{"compound": "BaSrZnWO6", "space_group": "Fm-3m, cubic", "system": "chemically disordered alloy", "method": "r2SCAN", "remark": "The cell didn't keep the structure that is given, since the atoms of one kind of site moved 0.11 Å together, so its values are those of a distorted form", "E_mix [meV/atom]": 2.3, "ΔH_mix/[x(1 − x)] [eV per shared site]": 0.047, "ρ [g/cm³]": 7.30, "departure of the cell volume from Vegard's law (positive if larger) [%]": 0.0}